amorphous SiO2 surface with an OH density of 4.1 nm⁻², reaction O-H* + RuO4 → O-RuO3(OH)*, 1.45 nm² slab cell, gas phase at 10 Pa
functional: transition-state theory on r2SCAN+rVV10
remark: this method missed its lab check on sticking probabilities; one patch of a glass that a learned potential made; the product can fall back, so it assumes a further step that takes 1 s; the slab has a lower form
log10 of the net rate per site in s⁻¹, ignoring competing reactions (150 °C): -19.1
log10 of the net rate per site in s⁻¹, ignoring competing reactions (250 °C): -17.8
log10 of the net rate per site in s⁻¹, ignoring competing reactions (350 °C): -16.9
log10 of the net rate per site in s⁻¹, ignoring competing reactions (450 °C): -16.2

amorphous Al2O3 surface with an OH density of 7.2 nm⁻², reaction [C6H4N3]* + Mo(CO)6 → [C6H4N3]Mo(CO)5* + CO at a full inhibitor layer of benzotriazole (bound by benzotriazole + OH* → C6H4N3* + H2O; 3.6 per nm²), less one molecule per cell,, 1.11 nm² slab cell, gas phase at 10 Pa
functional: transition-state theory on optB88-vdW//r2SCAN+rVV10
remark: not checked against measurements; an unconfirmed saddle; one patch of a glass that a learned potential made; the slab has a lower form; with estimated vibrations
log10 of the net rate per site in s⁻¹, ignoring competing reactions (150 °C): -7.2
log10 of the net rate per site in s⁻¹, ignoring competing reactions (250 °C): -5.9
log10 of the net rate per site in s⁻¹, ignoring competing reactions (350 °C): -4.9

a-Si3N4 surface bearing 4.3 NH2 groups and 4.3 NH groups per nm², reaction N-H* + Hf(MeCp)2Me(OMe) → N-Hf(MeCp)2Me* + MeOH (Hf(MeCp)2Me(OMe) = methoxo(methyl)bis(methylcyclopentadienyl)hafnium) at a full inhibitor layer of acetylacetone (enol) (bound by Hacac + NH2* → C5H7O2* + NH3; 3.4 per nm²), 1.16 nm² slab cell, gas phase at 10 Pa
functional: transition-state theory on r2SCAN+rVV10
remark: not checked against measurements; from a constrained structure, not a true saddle; its edge-sharing tetrahedra may be unusually reactive; one patch of a glass that a learned potential made; the final products' energy is unknown; the slab has a lower form; with estimated vibrations
log10 of the net rate per site in s⁻¹, ignoring competing reactions (150 °C): -96.8
log10 of the net rate per site in s⁻¹, ignoring competing reactions (250 °C): -79.3
log10 of the net rate per site in s⁻¹, ignoring competing reactions (350 °C): -67.4

H/O/TiN(111) with a full O layer on the next-layer N sites and an H:O ratio of 1:3, H sitting on O, reaction O-H* + Mo(MeCp)(CO)2(NO) → O-Mo(CO)2(NO)* + MeCpH (Mo(MeCp)(CO)2(NO) = dicarbonyl(methylcyclopentadienyl)(nitrosyl)molybdenum), 0.93 nm² slab cell, gas phase at 10 Pa
functional: transition-state theory on rev-vdW-DF2//r2SCAN+rVV10
remark: this method missed its lab check on sticking probabilities; the path was followed in a higher electronic state
log10 of the net rate per site in s⁻¹, ignoring competing reactions (150 °C): -10.7
log10 of the net rate per site in s⁻¹, ignoring competing reactions (250 °C): -9.0
log10 of the net rate per site in s⁻¹, ignoring competing reactions (350 °C): -7.9
log10 of the net rate per site in s⁻¹, ignoring competing reactions (450 °C): -7.0

bare Ru(0001), reaction PhNMe2 → C8H10N* + H* (by C-H scission; PhNMe2 = N,N-dimethylaniline), 1.01 nm² cell, gas at 10 Pa
functional: transition-state theory on rev-vdW-DF2//r2SCAN+rVV10
remark: this method missed its lab check on sticking probabilities; assumes that the H is carried off
log10 of the net rate per site in s⁻¹, ignoring competing reactions (150 °C): 4.3
log10 of the net rate per site in s⁻¹, ignoring competing reactions (250 °C): 4.3
log10 of the net rate per site in s⁻¹, ignoring competing reactions (350 °C): 4.3
log10 of the net rate per site in s⁻¹, ignoring competing reactions (450 °C): 4.3

amorphous TiO2 surface with an OH density of 4.1 nm⁻², reaction butanal → C4H7O* + H* (as an enolate), 1.46 nm² slab cell, gas phase at 10 Pa
functional: transition-state theory on optB88-vdW//r2SCAN+rVV10
remark: r2SCAN+rVV10 missed its lab check on sticking probabilities; a by-product's leaving isn't counted; one patch of a glass that a learned potential made; the product can fall back, so it assumes a further step that takes 1 s; with estimated vibrations
log10 of the net rate per site in s⁻¹, ignoring competing reactions (150 °C): -9.3
log10 of the net rate per site in s⁻¹, ignoring competing reactions (250 °C): -10.0
log10 of the net rate per site in s⁻¹, ignoring competing reactions (350 °C): -10.7
log10 of the net rate per site in s⁻¹, ignoring competing reactions (450 °C): -11.2

bare Cu(111) slab, reaction RuO4 → RuO3* + O* at a full inhibitor layer of acetylacetone (enol) (bound by Hacac → C5H7O2* + ½ H2; 2.7 per nm²), less one molecule per cell,, 1.48 nm² slab cell, gas phase at 10 Pa
functional: transition-state theory on r2SCAN+rVV10
remark: not checked against measurements; the product can fall back, so it assumes a further step that takes 1 s; with estimated vibrations
log10 of the net rate per site in s⁻¹, ignoring competing reactions (150 °C): -6.1
log10 of the net rate per site in s⁻¹, ignoring competing reactions (250 °C): -4.8
log10 of the net rate per site in s⁻¹, ignoring competing reactions (350 °C): -3.9

bare Mo(110) slab, reaction Hf(NMe2)4 → C8H23HfN4* + H* (by C-H scission; Hf(NMe2)4 = tetrakis(dimethylamido)hafnium) at a full inhibitor layer of acetylacetone (enol) (bound by Hacac → C5H7O2* + ½ H2; 3.3 per nm²), 1.54 nm² slab cell, gas phase at 10 Pa
functional: transition-state theory on optB88-vdW//r2SCAN+rVV10
remark: not checked against measurements; a product has no bond to the surface, and might desorb; assumes that the H is carried off; with estimated vibrations
log10 of the net rate per site in s⁻¹, ignoring competing reactions (150 °C): -21.4
log10 of the net rate per site in s⁻¹, ignoring competing reactions (250 °C): -18.5
log10 of the net rate per site in s⁻¹, ignoring competing reactions (350 °C): -16.5